Formula, Space group, System, Theory, Remark, Result, observed
MgLaYO₄, "I4mm, tetragonal", -, PBEsol, -, volume per atom 12.6 Å³ per atom, -
CuMgO2, P-6m2, -, RPBE, -, volume per atom 11.8 Å³ per atom, -
WAsBr, "P6̄m2, hexagonal", -, vdW-DF, -, calculated energy band gap 0.00 eV, -
KAuO₂, "Cmcm, orthorhombic", -, HSE06@PBE, -, calculated E_g (direct) 3.648 eV, -
VWN2Se2, P4/mmm, -, PBE, "doubtful: the average over energy may be far from the value at the Fermi level itself, and can even change the other way", density of states within about 0.2 eV of the Fermi energy 0.625 states/eV per atom; DOS spin polarization near E_F 22.03 %, -
ordered W₀.₅Mo₀.₅C, "Pmm2, orthorhombic", -0.8% uniaxial strain along [010], r2SCAN, -, density of states within about 0.2 eV of the Fermi energy 0.170 states/eV per atom; mean carrier speed at the Fermi energy 5.179 10⁵ m/s; elastic strain energy 1.264 meV per atom, -
YAlBN3, P3m1, -, MACE-MPA-0 (machine-learned potential), -, volume per atom 11.7 Å³ per atom, -
Pd₃Nb₂S₈, "Pbam, orthorhombic", -, r2SCAN, -, ΔH_f -0.84 eV per atom, -
rock-salt BaO, "Fm3̄m, cubic", at 2 GPa, LDA, -, m_e* 0.46 mₑ, "BaO (phase not stated) at ambient pressure: electron mass = 0.86 m_e (500 to 700 K, polaron, Hall mobility)"
ordered Ba₀.₅Sr₀.₅HfO₃, "Pmm2, orthorhombic", +1% biaxial strain in the (100) plane, PBEsol, doubtful, orientationally averaged effective hole mass (harmonic average) 1.179 mₑ, -
SnTi₃S₈, "P4̄, tetragonal", on the lattice of SnTi3Se8, r2SCAN, doubtful, orientationally averaged effective hole mass (harmonic average) 1.804 mₑ, -
CdMn₃Te₄, "P3̄m1, trigonal", -, r2SCAN+rVV10, not the ground state, density of states within about 0.2 eV of the Fermi energy 0.442 states/eV per atom; DOS spin polarization near E_F 20.71 %; largest single-site spin moment (m_max) 4.313 μB, -
ordered Si₀.₅Ge₀.₃Sn₀.₂, "R3m, rhombohedral", -, PBEsol, -, density of states within about 0.2 eV of the Fermi energy 0.058 states/eV per atom, -
ordered In₀.₅Ga₀.₅As₀.₅Sb₀.₅, "P3m1, trigonal", +3% shear strain between [0001] and [1-100], CHGNet 0.3.0 (machine-learned potential), without LO-TO splitting, highest-frequency Γ mode without LO–TO splitting 152 cm-1, -
Sr2ZnWO6, P21/c, -0.75% uniaxial strain along [010], HSE06@PBE, -, calculated energy band gap 4.98 eV, -
ordered Sn₀.₅Si₀.₅SSe, -, freestanding sheet, HSE06@PBE, doubtful, VBM depth below vacuum 6.14 eV, -